Relaxed structures from a DFT study of the reaction Si(SiH3)4(g) + H* → Si(SiH3)3* + SiH4(g) (exchange with a surface group; the two bonds swap partners) at a surface Ge atom next to Ge on H-covered Si(001)-2×1

They can include metastable forms and reference structures, such as a clean host or a free molecule. Learned potentials proposed many of the starting structures, and made any amorphous part.

A slab (Ge2H56Si114), relaxed in r2SCAN+rVV10 with the first 64 atoms held:
172
Lattice="15.3748 0 0 0 15.3748 0 0 0 27.5" pbc="T T F"
H 1.922 0.789 6
H 5.766 0.789 6
H 9.609 0.789 6
H 13.453 0.789 6
H 1.922 3.055 6
H 5.766 3.055 6
H 9.609 3.055 6
H 13.453 3.055 6
H 1.922 4.633 6
H 5.766 4.633 6
H 9.609 4.633 6
H 13.453 4.633 6
H 1.922 6.899 6
H 5.766 6.899 6
H 9.609 6.899 6
H 13.453 6.899 6
H 1.922 8.476 6
H 5.766 8.476 6
H 9.609 8.476 6
H 13.453 8.476 6
H 1.922 10.742 6
H 5.766 10.742 6
H 9.609 10.742 6
H 13.453 10.742 6
H 1.922 12.32 6
H 5.766 12.32 6
H 9.609 12.32 6
H 13.453 12.32 6
H 1.922 14.586 6
H 5.766 14.586 6
H 9.609 14.586 6
H 13.453 14.586 6
Si 1.922 1.922 6.968
Si 5.766 1.922 6.968
Si 9.609 1.922 6.968
Si 13.453 1.922 6.968
Si 1.922 5.766 6.968
Si 5.766 5.766 6.968
Si 9.609 5.766 6.968
Si 13.453 5.766 6.968
Si 1.922 9.609 6.968
Si 5.766 9.609 6.968
Si 9.609 9.609 6.968
Si 13.453 9.609 6.968
Si 1.922 13.453 6.968
Si 5.766 13.453 6.968
Si 9.609 13.453 6.968
Si 13.453 13.453 6.968
Si 0 1.922 8.327
Si 3.844 1.922 8.327
Si 7.687 1.922 8.327
Si 11.531 1.922 8.327
Si 0 5.766 8.327
Si 3.844 5.766 8.327
Si 7.687 5.766 8.327
Si 11.531 5.766 8.327
Si 0 9.609 8.327
Si 3.844 9.609 8.327
Si 7.687 9.609 8.327
Si 11.531 9.609 8.327
Si 0 13.453 8.327
Si 3.844 13.453 8.327
Si 7.687 13.453 8.327
Si 11.531 13.453 8.327
Si 3.877 0 9.683
Si 7.652 0 9.683
Si 11.564 0 9.679
Si 15.343 0 9.68
Si 3.876 3.843 9.684
Si 7.654 3.844 9.685
Si 11.562 3.844 9.684
Si 15.343 3.844 9.682
Si 3.88 7.687 9.688
Si 7.654 7.688 9.689
Si 11.561 7.687 9.684
Si 15.345 7.687 9.685
Si 3.876 11.531 9.684
Si 7.654 11.531 9.685
Si 11.562 11.53 9.684
Si 15.344 11.531 9.682
Si 1.922 0 10.954
Si 9.609 0 10.951
Si 1.922 3.844 10.959
Si 9.608 3.846 10.961
Si 1.925 7.687 10.962
Si 9.608 7.687 10.965
Si 1.922 11.53 10.959
Si 9.608 11.529 10.96
Si 5.764 0 11.127
Si 13.453 0 11.114
Si 5.764 3.844 11.127
Si 13.454 3.842 11.12
Si 5.766 7.688 11.139
Si 13.452 7.687 11.121
Si 5.764 11.531 11.127
Si 13.454 11.532 11.12
Si 1.92 1.92 12.271
Si 9.611 1.919 12.268
Si 1.925 5.764 12.279
Si 9.608 5.767 12.284
Si 1.926 9.61 12.279
Si 9.609 9.609 12.283
Si 1.92 13.454 12.27
Si 9.61 13.456 12.268
Si 5.763 1.922 12.529
Si 13.453 1.917 12.516
Si 5.764 5.759 12.539
Si 13.456 5.765 12.519
Si 5.764 9.616 12.539
Si 13.456 9.61 12.519
Si 5.763 13.452 12.53
Si 13.453 13.458 12.516
Si 0.104 1.917 13.759
Si 3.729 1.92 13.767
Si 7.8 1.914 13.762
Si 11.427 1.912 13.756
Si 7.795 5.746 13.777
Si 11.431 5.743 13.761
Si 0.106 5.766 13.764
Si 3.732 5.758 13.783
Si 0.106 9.608 13.764
Si 3.732 9.616 13.784
Si 7.797 9.629 13.775
Si 11.432 9.632 13.76
Si 0.103 13.457 13.758
Si 3.729 13.454 13.768
Si 7.8 13.46 13.762
Si 11.427 13.463 13.756
Si 0.712 0 14.983
Si 3.12 0 14.986
Si 8.41 0 14.986
Si 10.817 0 14.983
Si 0.698 3.839 14.978
Si 3.102 3.833 14.99
Si 8.428 3.825 14.98
Si 10.831 3.827 14.98
Si 0.712 7.687 14.987
Si 3.122 7.686 14.991
Ge 10.857 7.688 15.028
Si 0.697 11.535 14.978
Si 3.1 11.542 14.991
Si 8.43 11.549 14.98
Si 10.832 11.548 14.98
Ge 8.353 7.688 15.076
H 5.611 5.297 16.331
H 5.614 10.083 16.256
H 0.172 -0.001 16.375
H 3.654 0 16.381
H 7.873 0 16.379
H 11.358 0 16.375
H 0.161 3.837 16.371
H 3.602 3.807 16.395
H 7.924 3.802 16.383
H 11.365 3.828 16.374
H 0.173 7.688 16.38
H 3.655 7.684 16.387
H 0.159 11.537 16.371
H 11.367 11.548 16.374
H 3.598 11.57 16.396
H 7.927 11.568 16.384
H 11.436 7.688 16.451
Si 7.427 7.704 17.291
Si 6.077 5.822 17.642
Si 6.036 9.568 17.585
H 4.822 9.179 18.349
H 6.723 10.66 18.322
H 6.803 4.742 18.357
H 4.888 6.203 18.449
H 10.011 6.559 18.731
H 9.984 8.977 18.656
Si 9.151 7.763 18.861
H 8.588 7.8 20.237
